First-principles data

compound, space group, functional, result, measured
β-copper(I) azide, -, r²SCAN+rVV10, mass density 3.75 g/cm³; E_hull (compound itself excluded from the hull) 538 meV per atom; cohesive energy 4.13 eV atom⁻¹, CuN3 (I41/a): density 3.34 g/cm³ (X-ray)
cotunnite hafnium oxide, "Pnma, No. 62", r2SCAN, mass density 11.76 g/cm³; E_hull (compound itself excluded from the hull) 116 meV per atom; cohesive energy 7.70 eV atom⁻¹, "HfO2 (monoclinic, P21/c): cohesive energy 7.81 eV per atom (atomization enthalpy at 298 K, thermochemical cycle); HfO2 (phase not stated): density 10.01 g/cm³"
calcite-type scandium borate, "R3̄c, No. 167", r2SCAN, mass density 3.44 g/cm³; E_hull (compound itself excluded from the hull) -18 meV per atom; cohesive energy 7.02 eV atom⁻¹, density 3.45 g/cm³ (calcite type)
ScPSe, "P4/nmm, No. 129", r²SCAN+rVV10, mass density 4.76 g/cm³; E_hull (compound itself excluded from the hull) 53 meV per atom; cohesive energy 4.91 eV atom⁻¹; density of states at the Fermi level 0.29 per eV per atom, -
Rb2SrCl4, C2, r2SCAN, mass density 3.09 g/cm³; E_hull (compound itself excluded from the hull) 27 meV per atom; cohesive energy 3.69 eV atom⁻¹, -
NaIn2Cl3, Cmmm, r²SCAN+rVV10, mass density 3.74 g/cm³; E_hull (compound itself excluded from the hull) 39 meV per atom; cohesive energy 3.08 eV atom⁻¹, -
Rh8PtAu, P4/mmm, r2SCAN, mass density 14.15 g/cm³; E_hull (compound itself excluded from the hull) 50 meV per atom; cohesive energy 5.20 eV atom⁻¹; density of states at the Fermi level 1.37 per eV per atom, -
Tl₂ZnF₄, "C2/m, No. 12", r2SCAN, mass density 8.01 g/cm³; cohesive energy 3.48 eV atom⁻¹, -
PdAuTe2, P4/mmm, r²SCAN+rVV10, mass density 10.02 g/cm³; E_hull (compound itself excluded from the hull) 217 meV per atom; cohesive energy 3.36 eV atom⁻¹; density of states at the Fermi level 0.42 per eV per atom, -
KY₂AgS₄, "R3m, No. 160", r2SCAN, mass density 3.82 g/cm³; E_hull (compound itself excluded from the hull) 11 meV per atom; cohesive energy 4.84 eV atom⁻¹, -
gamma-copper(I) iodide, "F4̄3m, No. 216", r²SCAN+rVV10, mass density 5.91 g/cm³; cohesive energy 2.96 eV atom⁻¹, "density 5.68 g/cm³ (marshite, γ, sphalerite type), cohesive energy 2.65 eV per atom"
hafnium tritelluride, "P2₁/m, No. 11", r²SCAN+rVV10, mass density 8.00 g/cm³; E_hull (compound itself excluded from the hull) 13 meV per atom; cohesive energy 4.28 eV atom⁻¹; density of states at the Fermi level 0.30 per eV per atom, -